Simulation summary

We ran ωB97M-V//r²SCAN+rVV10 on MoOF4 adsorbed on a-TiO2 (4.1 OH/nm²) (1.46 nm² periodic slab model) (remark: not checked against measurements; one patch of a glass that a learned potential made) and found that its E_ads of the molecule (negative = bound) is -1.44 eV.

When an adlayer of cod on Si-terminated PtSi(011) (axes b < a < c) (1.58 nm² cell, cod: 1,5-cyclooctadiene) is calculated with rev-vdW-DF2 (remark: not checked against measurements; lies above a mixture of thinner and denser layers in rev-vdW-DF2), the adsorption energy per adsorbate averaged over the adlayer, 1.3 per square nanometre, negative if bound is -1.95 eV.

We ran ωB97M-V//ωB97X-D3(BJ) on the dissociation of rearranged Ni(O)H⁺ into NiO and H⁺ in the gas phase (remark: not checked against measurements) and found that its fragmentation energy at 0 K is 9.28 eV.

We ran transition-state theory on PBEsol with r²SCAN+rVV10's prefactor on a single Cu adatom at an Sb-substituted A-type step of Cu(111), with every second edge atom replaced by Sb (remark: the same calculation in r2SCAN+rVV10 missed its lab check on barriers; the adatom is metastable, as it's lower once it enters or rearranges the surface; the added element's arrangement is assumed; the prefactor is assumed, and may be tenfold off) and found that its exchange-mediated step-descent rate per path, 25 °C is 370000 s⁻¹, its exchange-mediated step-descent rate per path, 100 °C is 8.4e+06 s⁻¹, its exchange-mediated step-descent rate per path, 250 °C is 2.9e+08 s⁻¹ and its exchange-mediated step-descent rate per path, 400 °C is 2.1e+09 s⁻¹.

When CCHCCHC adsorbed on Rh(111) is calculated with rev-vdW-DF2 (remark: this method missed its lab check), the E_form using CH4 gas and H2 gas as references is 5.83 eV.

We ran r²SCAN+rVV10 on one Pd atom on free-standing monolayer 1H-MoSe2 with one Mo vacancy (at the transition state for passing through) and found that its out-of-plane distance from the centre plane of the sheet is 0.00 Å, its Bader charge of Pd is 0.16 e, its Pd magnetic moment (Hirshfeld) is 0.00 μ_B, its total magnetic moment is 0 μ_B, its closest Pd–Se distance is 2.44 Å and its closest Pd–Mo distance is 2.87 Å.

We ran DFT-LDA on wurtzite Al0.67Sc0.33N with Ga on 8.33% of the cation sites ((0001) film at -3% biaxial strain, one quasi-random Al28Sc16Ga4N48 cell) (remark: not checked against measurements) and found that its static dielectric tensor component ε11 = ε22 at constant strain (3 ∥ c) is 9.74 and its c-axis static dielectric constant, strain-clamped is 11.74.

When H(i) migration in cubic aluminum (Al) (Fm-3m) (without tunneling correction, p(H2) = 1 bar, dilute limit assumed, compound formation ignored) is calculated with PBEsol + harmonic transition-state theory on rescaled r²SCAN geometries and vibrations (remark: the same calculation in r2SCAN missed its lab check on activation energies), the common logarithm of the permeability coefficient in atoms per metre per second at 100 °C is 8.0, the common logarithm of the permeability coefficient in atoms per metre per second at 400 °C is 13.1 and the common logarithm of the permeability coefficient in atoms per metre per second at 800 °C is 15.5.

When Pca2₁ Hf0.5Zr0.5O2 with 3.12% Ca on cation sites, compensated by vacancies on 1.56% of O sites (Zr16Hf15CaO63 SQS (one configuration), (001) film, in-plane strain +1% biaxial, single domain, long axis labelled 1, polarization axis labelled 3 with its sense taken from the fluorite parent) is calculated with DFT (PBEsol) (remark: not checked against measurements), the stiffness coefficient C44 is 80 GPa, the stiffness coefficient C55 is 73 GPa and the stiffness coefficient C66 is 105 GPa.

We ran RPBE//rev-vdW-DF2 on the reaction dmap* → CH3N(CH3)CH2C(CH3)O* + H* on Ni-terminated δ-Ni2Si(100) (axes b < a < c) (dmap: 1-dimethylamino-2-propoxide) (remark: not checked against measurements) and found that its ΔEr (each adsorbed species calculated separately) is 0.43 eV.

When wurtzite GaN co-doped with Mg (16.7% of cation sites) and Si (16.7% of cation sites) ((0001) film, equibiaxial strain +2%, one SQS realization, cell contents Ga32Mg8Si8N48) is calculated with r²SCAN+rVV10, the density is 5.027 g/cc, the effective polar phonon frequency perpendicular to c is 526 cm-1 and the effective polar optical phonon frequency parallel to the c axis is 523 cm-1.

We ran r²SCAN-D4//ωB97X-D3(BJ) on ReBr⁺ formation from gas-phase ReBr2 (e⁻ + ReBr2 → ReBr⁺ + Br + 2e⁻) (remark: not checked against measurements) and found that its thermochemical reaction threshold ΔE(0 K) is 11.77 eV.

When a full inhibitor layer of (dimethylamino)trimethylsilane (bound by SiMe3(NMe2) → SiC3H9* + C2H6N*) on (2×2)-O/Ru(0001) with 1/4 ML of O at hcp sites (surface cell area 1.76 nm², 1.1 molecules nm⁻²) is calculated with rev-vdW-DF2//r²SCAN+rVV10 (remark: r2SCAN+rVV10 missed its lab check on layers' densities and losses), the layer-averaged reaction energy per molecule is -1.90 eV and the reaction energy for refilling the vacancy left by the most weakly bound molecule is -1.84 eV.

We ran optB88-vdW//rev-vdW-DF2 on *SiF2CH3 → *CH3 + *SiF2 on the Si-terminated (112) facet of tetragonal-phase WSi2 (remark: not checked against measurements) and found that its ΔEr (each adsorbed species calculated separately) is -0.09 eV.

When the (100) facet of HfN, Hf/N-terminated, with adsorbed NH2 (periodic surface cell of 1.03 square nanometres) is calculated with r²SCAN+rVV10//rev-vdW-DF2 (remark: not checked against measurements; lies above a mixture of thinner and denser layers in rev-vdW-DF2; the program warned about an electronic state), the adsorbate formation energy averaged over the layer, 3.9 nm⁻², with chemical potentials set by NH3(g) and H2(g) is -1.43 eV and the adsorbate formation energy averaged over the layer, 5.8 nm⁻², with chemical potentials set by NH3(g) and H2(g) is -1.46 eV.

We ran ωB97X-D3(BJ) on the transition state of the gas-phase silylation WF6 + SiHCl3 → W(SiCl3)F5 + HF (singlet path) and found that its r(H–F) for the bond being formed is 1.14 Å and its Mayer bond order (MBO) of the H–F bond being formed is 0.43.

We ran r²SCAN + a wind-force scattering model on the jump of one host Pd atom into a neighboring Pd vacancy in PdSi (Pnma) (2.88 Å jump with fractional vector -0.5, 0, 0.12) (remark: this method missed its lab check; its sign is often wrong in transition metals) and found that its wind effective valence times resistivity, K, with the current parallel to the atomic jump (negative sign for a wind force along the electron flow) is -148 uOhm cm and its product of wind effective charge and resistivity, K = ρZ*_wind, current along the a axis (negative if the atom is pushed with the electrons) is -118 uOhm cm.

We ran r2SCAN meta-GGA on a Ga atom (bonded to 4 O; 3.17 Å from the defect) at interstitial H (charge -1; as H on metal; nearest metals Zn at 1.6 Å, In at 1.8 Å, Zn at 3.0 Å, Ga at 3.2 Å and In at 3.3 Å) in non-crystalline InGaZnO4 formed by cooling at 270 kelvin per picosecond (remark: not checked against measurements; a learned potential made the glass; usually not the lowest form at this charge; includes a lasting rearrangement of the glass; without the cell's charged background, about 0.2 eV higher per unit of positive charge; with the core hole its sign may differ) and found that its Ga 1s XPS binding energy shift (initial-state approximation) referenced to the mean of all Ga sites in the defect-free film is -0.33 eV and its Ga 1s binding energy shift in the initial-state approximation, relative to the same atom without the defect is -0.15 eV.

When an O atom (neighbours Ga at 1.87 Å (which has 4 O), Zn at 1.94 Å (4 O), Zn at 2.06 Å (4 O), Zn at 2.09 Å (4 O)) in amorphous mixed oxide of indium, gallium and zinc in the atomic proportions 2:1:2 (defect-free melt-quenched model 4, after rearrangement to a lower-energy configuration, 1 eV broadening, energies calibrated against the measured peak of ZnO) is calculated with LAK with a full core hole on r²SCAN geometries (remark: not checked against measurements; a learned potential made the glass), the O K-edge XANES peak height (absolute cross section, peak 1 of 3) is 1.22 Mb, the X-ray absorption cross-section σ at the 2nd of 3 O K-edge peaks is 1.09 Mb and the σ_abs at the 3rd of 3 O K-edge peaks is 0.47 Mb.

When ligand exchange between [GeF(OH)5]²⁻ and HF in water (yielding [GeF2(OH)4]²⁻ + H2O) is calculated with PBE0-D3(BJ)/SMD//B3LYP-D4 with 12 explicit outer waters (remark: not checked against measurements, and ωB97M-V/SMD's mean absolute error on binding constants is 1.8 log units), the log_10 K (25 °C) is 5.8.

We ran binary-encounter-Bethe (BEB) theory on Hartree-Fock orbitals with an ωB97M-V threshold on gaseous InH2(NH3) (name: amminedihydridoindium) (remark: not checked against measurements) and found that its total electron-impact ionization cross section at 50 eV is 8.27 Å², its total electron-impact ionization cross section at 70 eV is 8.51 Å², its total electron-impact ionization cross section at 100 eV is 8.16 Å², its total electron-impact ionization cross section at 200 eV is 6.50 Å², its total electron-impact ionization cross section at 500 eV is 3.92 Å² and its total electron-impact ionization cross section at 1000 eV is 2.42 Å².

We ran HSE06 on r²SCAN geometries on an In atom (neighbours O at 2.08, 2.09, 2.13, 2.33 and 2.49 Å; nearest metal In at 3.18 Å; 2.14 Å from the defect) with the most spin in its sphere at an O vacancy (charge +1; the missing O was bonded to 3 In; nearest metals In at 2.1 Å, In at 2.4 Å, In at 3.2 Å, In at 3.3 Å and Ga at 3.5 Å) in amorphous mixed oxide of indium, gallium and zinc in the atomic proportions 3:2:1 (remark: a learned potential made the glass; it may ionize in a larger cell; this form is never the stable one in HSE06) and found that its l = 0 component of the spin population in the atom's PAW augmentation sphere is 0.086 electrons, its p-projected spin density integrated over the atomic PAW sphere is 0.041 electrons and its d contribution to the atomic spin moment inside the PAW sphere is 0.003 electrons.

We ran r²SCAN+rVV10 on the reaction Si2Cl6 → SiCl3* + SiCl3* (dissociative adsorption; SiCl3 = trichlorosilyl) on bare β-Si3N4(0001) (computational cell spanning 1.50 nm^2) (remark: so low a frequency is only rough) and found that its lower bound on the imaginary barrier frequency ω‡ is 165 cm-1.

We ran r2SCAN meta-GGA on the 13 O atoms (those within 4 Å of the defect) at an O vacancy (charge 0; the missing O was bonded to 1 In and 2 Ga; nearest metals Ga at 1.6 Å, Ga at 1.7 Å, In at 2.0 Å, Ga at 3.0 Å and Ga at 3.3 Å) in amorphous mixed oxide of indium, gallium and zinc in the atomic proportions 1:4:1 (remark: not checked against measurements; a learned potential made the glass) and found that its average O 1s XPS binding-energy shift (initial-state approximation, referenced to the same atoms without the defect) is -0.01 eV.